Calculated properties

FrSnAs (P63mc), (10-10) surface, 14.6 Å film by r2SCAN → E_vac − EF 2.81 eV
(1 0 0) PdGeBi surface (C2/m, #12), thickness t = 17.5 Å by LDA (remark: doubtful: it includes the strain energy of another functional's geometry) → specific surface energy 0.73 J/m2
intermetallic ScTiHf2Pd12 (I4/mmm, #139) by mBEEF → volume 15.2 Å^3/atom
strontium nickel silicide SrNiSi2 (R3m, #160), (11-20)-oriented surface, thickness t = 3.9 Å by HSE06 (remark: doubtful) → CBM depth below vacuum 3.25 eV
α-SnO (P4/nmm, #129), Co_Sn defect, 1-in-16 replacement by HSE06 (remark: doubtful: it includes the strain energy of another functional's geometry) → ΔE_sub -0.05 eV
(0 0 1) scheelite GdVO4 surface, thickness t = 5.6 Å by BEEF-vdW → maximum spin magnetic moment on a single atom 6.755 μB
(1 0 0) intermetallic BaMgPt2Al surface (I-4m2, #119), thickness t = 6.4 Å by r²SCAN+SOC → E_vac − EF 3.47 eV
Y2BiSbO8 (Cmmm, #65) by LDA (remark: doubtful: the gap is so narrow that the bands may be inverted) → hole eff. mass (directional harmonic avg.) 1.942 m0
intermetallic Mg2In4Ga (P1, #1), Sn_In defect (site 8 of 8), 1-in-16 replacement by r2SCAN → lattice parameter along the a axis 6.373 Å, lattice constant b 7.138 Å, unit-cell parameter c 7.764 Å, average of the 12 shortest interatomic distances from the doping site 3.235 Å, relative change in mean atomic volume 0.294 %
Cd2Zn5S6Se (R3m), neutral Cd-on-Zn antisite (site 1 of 5), 42-atom cell, from the pure elements by PET-OMat-S (machine-learned potential) → E_form 0.34 eV
C54 RuAl2, Na_Al defect, doped with 6.25% sodium by r2SCAN → lattice parameter along the a axis 4.706 Å, lattice constant b 7.977 Å, unit-cell parameter c 8.922 Å, average of the 10 shortest interatomic distances from the doping site 2.719 Å, relative change in mean atomic volume 1.535 %
intermetallic Mg2ScPd (F-43m, #216) by r2SCAN → lattice parameter along the a axis 6.698 Å, D_calc 4.420 g/cc, avg. NN distance rNN 2.901 Å, minimum nearest-neighbour distance 2.901 Å
Rb4PtAsP (C2/m, #12) by WC (remark: doubtful: it includes the strain energy of another functional's geometry) → formation energy from the elements -0.37 eV atom⁻¹
Ba2ScAsO6 (Fm-3m), Sn substituting for As, 1 in 4 by DD-r²SCANH (remark: doubtful) → M_tot per cell 1 μB
palladium bismuth arsenide Pd7BiAs2 (Fmmm, #69), V_Pd^× defect (12-fold site), 30-atom host supercell by r²SCAN+SOC → density of electronic states g(E) within roughly 0.4 eV on either side of the Fermi level 0.495 states/eV per atom
calcium iridium oxide Ca4IrO6 (R-3c, #167), substitutional vanadium impurity at the Ir site, 1-in-4 replacement by PBEsol → ΔE_sub -5.38 eV